Simulation summary

| Formula | Space group | Case | Functional | Remark | Result |
|---|---|---|---|---|---|
| aluminum orthoniobate | I4₁md | +2.25% [001]/[100] shear strain | mBJ | - | calculated bandgap energy 3.25 eV |
| Sr4ZnMg | P4/mmm | - | MACE-MPA-0 (machine-learned potential) | without LO-TO splitting | maximum zone-center phonon frequency (no LO-TO splitting) 155 cm^-1 |